DFT results

| crystal | space group | system | theory | remark | result | measured |
|---|---|---|---|---|---|---|
| LiZrRhPb | F-43m | - | DFT-r2SCAN | doubtful | hole mass (harmonic mean over directions) 0.579 m_e | - |
| Cs4Li2PBi | Amm2 | - | DFT-r2SCAN | doubtful | hole mass (harmonic mean over directions) 1.595 m_e | - |
| SrB2O4 | Cccm | - | r2SCAN-L | - | hole mass (harmonic mean over directions) 2.306 m_e; median energy of the optical transitions 13.62 eV | - |
| NaInHfF6 | P312 | +3% biaxial strain in the (10-10) plane | AK13 | - | hole mass (harmonic mean over directions) 2.318 m_e | - |
| Sr2ZrTiO6 | Fm-3m | - | mTASK | doubtful | hole mass (harmonic mean over directions) 1.265 m_e | - |
| zinc-blende CdSe | F-43m | +1.5% uniaxial strain along [111] | OFR2 | - | hole mass (harmonic mean over directions) 0.191 m_e; energy relative to the unstrained cell 0.747 meV/atom; uniaxial stress, positive in tension 0.848 GPa | unstrained CdSe (P63mc): hole mass = 0.6 m_e |
| ordered Sc0.5Ga0.5N | P3m1 | at p = 6 GPa | DFT (LDA) | doubtful | hole mass (harmonic mean over directions) 1.396 m_e | - |
| LiIn5S4Se4 | P-42m | uniaxial [110] strain of -1% | DFT-PBEsol | doubtful | hole mass (harmonic mean over directions) 0.375 m_e | - |
| Mg2BeS2Te | Cmc2_1 | - | DFT-r2SCAN | doubtful | hole mass (harmonic mean over directions) 0.682 m_e | - |
| LiS | I4/mmm | - | DFT-r2SCAN | - | hole mass (harmonic mean over directions) 0.805 m_e | - |
| InGa3Al3Sb7 | R3m | - | DFT-r2SCAN | - | hole mass (harmonic mean over directions) 0.133 m_e | - |
| C4H5BrN2O | P-1 | biaxially strained by -2% in the (001) plane | rVV10 | - | hole mass (harmonic mean over directions) 3.014 m_e; energy relative to the unstrained cell 0.773 meV/atom; mean in-plane stress, positive in tension -0.591 GPa | - |
| C31H19N3 | Cc | - | DFT (LDA) | - | hole mass (harmonic mean over directions) 3.782 m_e | - |
| Pb2CaB6O12 | R-3 | biaxially strained by -2.25% in the (0001) plane | GLLB-SC | - | hole mass (harmonic mean over directions) 1.914 m_e | - |
| Si6H14O5 | C2 | at p = 3 GPa | HSE06+D3 | doubtful | hole mass (harmonic mean over directions) 1.912 m_e | - |
| ordered Sc0.25In0.25Al0.5N | P3m1 | - | DFT-PBEsol | - | hole mass (harmonic mean over directions) 0.728 m_e; shear modulus (Hill average) 70.15 GPa; Young's modulus (Hill average) 184.3 GPa; elastic constant C11 266.6 GPa; elastic constant C12 114.2 GPa | - |
| Ca4Mg2As2BiSb | Cm | uniaxial [001] strain of +1% | DFT-PBEsol | - | hole mass (harmonic mean over directions) 0.409 m_e; energy relative to the unstrained cell 0.372 meV/atom; uniaxial stress, positive in tension 0.456 GPa | - |
| C16H12N8S2 | P-1 | - | r2SCAN+D3(BJ)-ATM | doubtful | hole mass (harmonic mean over directions) 4.156 m_e | - |
| ZnMn2TiO6 | R3 | +0.75% biaxial strain in the (0001) plane | r2SCAN+rVV10 | doubtful | hole mass (harmonic mean over directions) 2.885 m_e | - |
| C22H24S4 | P-1 | - | r2SCAN+D3(BJ) | - | hole mass (harmonic mean over directions) 2.223 m_e | - |
| Ag3NbSe2Te2 | Fmm2 | - | DFT-HSE06 | doubtful | hole mass (harmonic mean over directions) 0.518 m_e | - |
| C4H6Te2 | Fdd2 | - | rVV10 | - | hole mass (harmonic mean over directions) 2.028 m_e | - |
| Sb4TeSe3I4 | P3m1 | - | r2SCAN+D4 | - | hole mass (harmonic mean over directions) 0.596 m_e | - |
| tellurite (TeO2) | - | -4.5% biaxial strain in (001), no Poisson relaxation | rev-vdW-DF2 | - | hole mass (harmonic mean over directions) 0.812 m_e; energy relative to the unstrained cell 27.05 meV/atom; mean in-plane stress, positive in tension -6.752 GPa | - |